[HSE06 on r²SCAN geometries] amorphous In-Ga-Zn-O (In:Ga:Zn = 1:2:1), O atom (bonded to 3 In and 1 Ga; 3.24 Å from the defect) at an O vacancy holding two H (charge 0; as two H on metals; the missing O was bonded to 1 Ga and 3 Zn; nearest metals Zn at 1.7 Å, Zn at 1.9 Å, Zn at 1.9 Å, Ga at 2.4 Å and In at 3.5 Å) (remark: such values missed their lab check; a learned potential made the glass; includes a lasting rearrangement of the glass): oxygen-17 quadrupolar coupling C_Q = -3.25 MHz
[PBE0-D3(BJ)//ωB97X-D3(BJ)] gas-phase electron-impact dissociative ionization e + TaF5(OH2) → TaF5⁺ + H2O + 2e (remark: not checked against measurements): thermochemical onset at 0 K = 14.10 eV
[CCSD(T)//PBE0-D3(BJ)] the gas-phase reaction GaCl3(OMe2) → GaCl3 + Me2O: ΔH_diss(298 K) of the bond = 105.9 kJ mol⁻¹
[harmonic transition-state theory on optB88-vdW//rev-vdW-DF2] surface reaction Ir(CH2CHCH2)(ads) + O(ads) → Ir(CH2CHCH)(ads) + OH(ads) on Ir(111) (remark: the same calculation in rev-vdW-DF2 missed its lab check on barriers): base-10 logarithm of the per-site forward rate constant in s⁻¹ at 200 °C and unit coverages = -1.7, base-10 logarithm of the per-site forward rate constant in s⁻¹ at 300 °C and unit coverages = 0.7, base-10 logarithm of the per-site forward rate constant in s⁻¹ at 400 °C and unit coverages = 2.4, log10 of the backward rate constant in site⁻¹ s⁻¹ at 300 °C and unit coverages = 6.3
[scalar-relativistic LDA] an isolated pair of neutral B and Mn atoms, lowest electronic state found, relative to the separate atoms (remark: not checked against measurements): potential energy of interaction with the atoms 0.8 Å apart = 47.91 eV, potential energy of interaction with the atoms 0.9 Å apart = 26.55 eV, potential energy of interaction with the atoms 1 Å apart = 13.78 eV, potential energy of interaction with the atoms 1.1 Å apart = 6.436 eV, potential energy of interaction with the atoms 1.2 Å apart = 2.103 eV, potential energy of interaction with the atoms 1.3 Å apart = -0.458 eV
[r²SCAN with HSE06 band edges] β-Si3N4, gold interstitial defect (Au_i) (remark: a lower state may be missing): maximum stable charge state = 1 e, q_min (lowest stable charge state) = -1 e
[DFT-PBEsol] polar orthorhombic (Pca21) ZrO2 with Mg on 3.12% of the cation sites and compensating vacancies on 1.56% of the O sites, film orientation (111), biaxial strain 0%, one Zr31MgO63 SQS, switching path: uniform, polar ↔ spacer layer swap (remark: the same calculation in r2SCAN+rVV10 missed its lab check; real films switch at far lower fields): Ec,int from the path's maximum slope, forward direction = 8.9 MV/cm, Ec (intrinsic, max. path slope, backward) = 6.9 MV/cm
[transition-state theory on r²SCAN+rVV10] bare TiN(100) surface, (1-ethyl-1,4-cyclohexadiene)(ethylbenzene)ruthenium adsorbed on a full inhibitor layer of bis(dimethylamino)dimethylsilane (bound by SiMe2(NMe2)2 → SiC4H12N* + C2H6N*; 1.1 per nm²), in-plane cell area 1.78 nm², pressure of the gas 10 Pa (remark: not checked against measurements; its electronic state is in doubt; with estimated vibrations): log10(equilibrium coverage) of the molecularly adsorbed species at 250 °C, as a fraction of sites and with reactions neglected = -8.2